| Formula | System | Functional | Result |
|---|---|---|---|
| transition state for the gas-phase protolysis reaction MoO₂(CH₃O)Cl + CH₃OH → MoO₂(CH₃O)₂ + HCl | via the spin-singlet route | ωB97X-D3(BJ) | distance between the Mo and Cl atoms of the bond being broken 2.89 Å; Mo-Cl Mayer bond order (breaking bond) 0.36; distance between the H and O atoms of the bond being broken 1.27 Å; H-O Mayer bond order (breaking bond) 0.34; length of the forming Mo–O bond 1.98 Å; Mayer bond order of the incipient Mo···O bond 0.59 |
| the transition state of the gas-phase ligand exchange MoO2Cl2 + In(CH3)3 → MoO2(CH3)Cl + In(CH3)2Cl | singlet path | ωB97X-D3(BJ) | distance between the Mo and Cl atoms of the bond being broken 2.26 Å; Mo-Cl Mayer bond order (breaking bond) 1.03; distance between the In and C atoms of the bond being broken 2.22 Å; In-C Mayer bond order (breaking bond) 0.76; length of the forming Mo–C bond 2.98 Å; Mayer bond order of the incipient Mo···C bond 0.29 |